DFT results

Calculations on the (112) surface of Y2Ru2Sn (space group Immm) with r2SCAN yield a r2SCAN E<sub>ads</sub>(CH<sub>4</sub>, molecular) of -0.22 eV.
Calculations on the rhombohedral Mg<sub>8</sub>Rh<sub>3</sub>IrCu<sub>12</sub>(02-21) surface (space group R-3m) with r2SCAN yield a r2SCAN E<sub>ads</sub>(CH<sub>4</sub>, molecular) of -0.09 eV.
Calculations on the rhombohedral Pd<sub>7</sub>Te<sub>2</sub>(10-11) surface (space group R-3) with r2SCAN yield a r2SCAN E<sub>ads</sub>(CH<sub>4</sub>, molecular) of -0.17 eV.
With r2SCAN, we obtain for the hexagonal Cs<sub>3</sub>K<sub>3</sub>Ge<sub>4</sub>O(11-20) surface (space group P6<sub>3</sub>mc) a r2SCAN E<sub>ads</sub>(CH<sub>4</sub>, molecular) of -0.13 eV.
Calculations on the monoclinic Y<sub>5</sub>Ta<sub>2</sub>O<sub>12</sub>(001) surface (space group C2/m) with r2SCAN yield a r2SCAN E<sub>ads</sub>(CH<sub>4</sub>, molecular) of -0.15 eV.
Calculations on the (100) surface of Sr5Ge2 (space group C2/c) with r2SCAN yield a r2SCAN E<sub>ads</sub>(CH<sub>4</sub>, molecular) of -0.10 eV.
With r2SCAN, we obtain for the monoclinic Mg<sub>3</sub>Al<sub>2</sub>Si<sub>3</sub>N<sub>8</sub>(001) surface (space group P2<sub>1</sub>) a r2SCAN E<sub>ads</sub>(CH<sub>4</sub>, molecular) of -0.29 eV.
With r2SCAN, we obtain for the orthorhombic ThNiGe<sub>2</sub>(131) surface (space group Cmcm) a r2SCAN E<sub>ads</sub>(CH<sub>4</sub>, molecular) of -0.23 eV.
With r2SCAN, we obtain for the orthorhombic LiIrPd<sub>3</sub>Zn<sub>3</sub>(001) surface (space group Cmme) a r2SCAN E<sub>ads</sub>(CH<sub>4</sub>, molecular) of -0.11 eV.
With r2SCAN, we obtain for the monoclinic La<sub>4</sub>NiRu<sub>2</sub>Si(001) surface (space group Pm) a r2SCAN E<sub>ads</sub>(CH<sub>4</sub>, molecular) of -0.13 eV.
Calculations on the hexagonal Hf<sub>3</sub>ZrTi<sub>5</sub>(10-10) surface (space group P-62m) with r2SCAN yield a r2SCAN E<sub>ads</sub>(CH<sub>4</sub>, molecular) of -0.15 eV.
With r2SCAN, we obtain for the trigonal Cr<sub>3</sub>Ta<sub>9</sub>S<sub>16</sub>(0001) surface (space group P-3m1) a r2SCAN E<sub>ads</sub>(CH<sub>4</sub>, molecular) of -0.49 eV.
Calculations on the (001) surface of Ba3HfTi2N6 (space group C2/m) with r2SCAN yield a r2SCAN E<sub>ads</sub>(CH<sub>4</sub>, molecular) of -0.12 eV.
Calculations on the (010) surface of InTh3Te2 (space group Cmcm) with r2SCAN yield a r2SCAN E<sub>ads</sub>(CH<sub>4</sub>, molecular) of -0.12 eV.
Calculations on the (010) surface of Sm2Ni2In (space group Cmmm) with r2SCAN yield a r2SCAN E<sub>ads</sub>(CH<sub>4</sub>, molecular) of -0.11 eV.
With r2SCAN, we obtain for the monoclinic TiSi<sub>39</sub>C<sub>40</sub>(010) surface (space group Pm) a r2SCAN E<sub>ads</sub>(CH<sub>4</sub>, molecular) of -0.37 eV.